Simulation summary

formula  case  theory  remark  result
polar orthorhombic (Pca21) ZrO2 with Ho on 18.8% of the cation sites and compensating vacancies on 4.69% of the O sites  stress-free, one quasi-random Zr26Ho6O61 cell  r2SCAN+rVV10  the polar phase is strongly distorted; a more distorted form of the stress-free polar phase is lower  V/N_cation 34.69 Å³; avg. polar displacement of anions vs. ideal fluorite lattice sites 0.179 Å
antipolar orthorhombic (Pbca) Hf0.25Zr0.75O2 doped with 6.25 cat.% Gd, charge-compensated by oxygen vacancies on 1.56% of the O sites  0 GPa, Zr23Hf7Gd2O63 quasirandom supercell, single configuration  r2SCAN+rVV10  -  V/N_cation 33.92 Å³
Sr,Nb-codoped polar orthorhombic HfO2 (Pca2₁) with 3.12% Sr and 6.25% Nb on the cation sites  zero stress, one Hf29Nb2SrO64 SQS supercell, coherent switching, oxygen moving across the cation planes, Pbcm pathway  r2SCAN+rVV10  -  transition-state volume per cation 32.60 Å³; theoretical E_gap (at the transition state) 3.66 eV
antipolar orthorhombic (Pbca) Hf0.25Zr0.75O2 with Ga on 6.25% of the cation sites and compensating vacancies on 1.56% of the O sites  stress-free, one quasi-random Zr23Hf7Ga2O63 cell  r2SCAN+rVV10  -  V/N_cation 33.27 Å³
Ba,Ta-codoped polar orthorhombic HfO2 (Pca2₁) with 3.12% Ba and 6.25% Ta on the cation sites  0 GPa, Hf29Ta2BaO64 quasirandom supercell, single configuration  r2SCAN+rVV10  -  V/N_cation 33.48 Å³; avg. polar displacement of anions vs. ideal fluorite lattice sites 0.291 Å
polar orthorhombic (Pca21) HfO2 with N on 3.12% of the anion sites and F on 3.12% of the anion sites  stress-free, Hf32O60N2F2 cell, lowest unconstrained path found for polarization reversal in 32 formula units  r2SCAN+rVV10  -  transition-state volume per cation 33.07 Å³; theoretical E_gap (at the transition state) 4.49 eV
zinc blende AlN with Mg on 16.7% of the cation sites and Ge on 16.7% of the cation sites  stress-free, one quasi-random Al32Mg8Ge8N48 cell  r2SCAN+rVV10  -  V/N_cation 21.65 Å³
tetragonal (P42/nmc) Hf0.25Zr0.75O2 with Mg on 6.25% of the cation sites and compensating vacancies on 3.12% of the O sites  stress-free, one quasi-random Zr23Hf7Mg2O62 cell  r2SCAN+rVV10  -  V/N_cation 33.21 Å³
polar o-ZrO2 with 6.25% of the cations replaced by Ca and 3.12% of the O sites left vacant as compensation  film orientation (111), biaxial strain 0%, one Zr30Ca2O62 SQS, switching path: uniform, via Pbcm, oxygen through the cation planes  r2SCAN+rVV10  the polar phase is strongly distorted  transition-state volume per cation 33.64 Å³; theoretical E_gap (at the transition state) 3.70 eV
Cd-doped wurtzite ZnS with Cd on 33.3% of cation sites  zero external stress, single Zn32Cd16S48 SQS cell, lowest-lying free (unconstrained) switching path found, 48-f.u. cell  r2SCAN+rVV10  -  transition-state volume per cation 43.25 Å³; c/a ratio in the transition-state geometry 1.636; theoretical E_gap (at the transition state) 2.26 eV
Cd-doped wurtzite ZnS with Cd on 8.33% of cation sites  0 GPa, Zn44Cd4S48 quasirandom supercell, single configuration  r2SCAN+rVV10  -  V/N_cation 39.58 Å³; c/a ratio 1.641; average internal cell parameter u, in units of c 0.3742
wurtzite-type ZnO with lithium substituted on 16.7% and indium on 16.7% of the cation sites  fully relaxed, one Zn32Li8In8O48 SQS, uniform switching through the layered hexagonal (P6_3/mmc) structure  r2SCAN+rVV10  -  transition-state volume per cation 23.21 Å³; c/a ratio in the transition-state geometry 1.290; theoretical E_gap (at the transition state) 0.62 eV
polar o-Hf0.75Zr0.25O2 with 6.25% of the cations replaced by Al and 1.56% of the O sites left vacant as compensation  zero stress, single Hf23Zr7Al2O63 SQS cell, homogeneous polarization switching with polar and spacer layers interchanged  r2SCAN+rVV10  -  transition-state volume per cation 33.06 Å³; theoretical E_gap (at the transition state) 4.27 eV
S-for-anion substituted Pca21 Hf0.5Zr0.5O2, 1.56% of the anion sites  zero stress, single Hf16Zr16O63S SQS cell, homogeneous polarization switching with polar and spacer layers interchanged  r2SCAN+rVV10  another path to the same state is lower  transition-state volume per cation 35.97 Å³; theoretical E_gap (at the transition state) 4.28 eV
wurtzite ZnO with Y on 4.17% of the cation sites and compensating vacancies on 2.08% of the cation sites  stress-free, one quasi-random Zn45Y2O48 cell, lowest unconstrained path found for polarization reversal in 48 formula units  r2SCAN+rVV10  -  transition-state volume per cation 24.02 Å³; c/a ratio in the transition-state geometry 1.591; theoretical E_gap (at the transition state) 1.35 eV
layered hexagonal (held flat) ZnO with Cd on 8.33% of the cation sites  clamped to the wurtzite phase's (0001) plane at -1% biaxial strain, one quasi-random Zn44Cd4O48 cell  r2SCAN+rVV10  -  V/N_cation 21.55 Å³; c/a ratio 1.485; mean of the two in-plane normal stresses (positive in tension) -18.5 GPa